Simulation summary

Task: estimate the r²SCAN result for Ba2GeSe4 in Ama2 (-2.4% biaxial strain in the (001) plane) (remark: without LO-TO splitting).
Answer: ω$_{max}$(Γ) 280 cm^-1

Q: What does vdW-DF-cx give for As$_{2}$SSc$_{3}$ in Immm (-1% biaxial strain in the (100) plane) (remark: doubtful: the average over energy may be far from the value at the Fermi level itself, and can even change the other way)?
A: The N(E) within ~0.2 eV of E$_{F}$ is 0.305 states/eV per atom.

Q: What does SevenNet-l3i5 (machine-learned potential) give for FNaRb$_{2}$Te in P4/mmm?
A: The formation energy is -1.6 eV/atom.

Q: What does PET-OMat-S (machine-learned potential) give for MgPb2Sn2Se5 in R3m?
A: The formation energy is -0.6 eV/atom.

Q: What does mTASK give for LiScC in F-43m (-1% uniaxial strain along [111])?
A: The computed smallest valence-to-conduction band gap at the same k-point is 1.594 eV.

Task: estimate the SCAN result for FeNbO$_{6}$PbSr in F-43m (remark: not the ground state).
Answer: computed E$_{gap}$ 0.9 eV

Q: What does HSE06 give for Mg$_{3}$MoP$_{4}$ in Pmn2$_{1}$ (-1% uniaxial strain along [100])?
A: The mean atomic volume is 24 Å3/atom.

Q: What does r2SCAN+rVV10 give for Se$_{4}$SnZr in C2/m (on the lattice of ZrTiSe4)?
A: The N(E) within ~0.2 eV of E$_{F}$ is 0.163 states/eV per atom.

Q: What does MS2 give for LaYO3 in P-6m2?
A: The computed E$_{gap}$ is 2.0 eV.

In experiments on unstrained CdSnAs2 (chalcopyrite, I-42d), the density is 5.72 g/cm³.
Task: estimate the r²SCAN result for CdSnAs2 in P-4m2 (+1.2% biaxial strain in the (001) plane).
Answer: lattice parameter a 4.330 Å, lattice parameter c 6.115 Å, mass density 5.518 g/cm^3, mean nearest-neighbour (NN) spacing 2.646 Å, shortest center-to-vertex distance in the Sn coordination polyhedron 2.658 Å and longest Sn–neighbour distance in the first coordination sphere 2.658 Å

Task: estimate the PBEsol+DMFT result for CoFe2Cu2 in P2/m.
Answer: maximum dynamically screened moment of a d shell in the paramagnetic state 2.149 Bohr magnetons and instantaneous d-shell moment (maximum over sites) 2.525 Bohr magnetons

Q: What does r²SCAN give for BaMgSr in F-43m (remark: doubtful: two programs disagree under PBEsol)?
A: The bulk resistivity at room temperature is 116 uOhm cm.

Q: What does r²SCAN give for In4Se3 in R-3m?
A: The N(E) within ~0.2 eV of E$_{F}$ is 0.395 states/eV per atom.

Task: estimate the r²SCAN result for MgO$_{8}$S$_{2}$Sr in P-3m1 (remark: without LO-TO splitting).
Answer: ω$_{max}$(Γ) 1207 cm^-1

Task: estimate the HSEsol result for FeTa$_{5}$ in P4/mmm.
Answer: mean atomic volume 17 Å3/atom

Q: What does HISS+SOC give for HgMg$_{2}$S$_{2}$Se in R3m?
A: The lowest zone-centre optic mode frequency (negative when imaginary) is 41.16 cm^-1.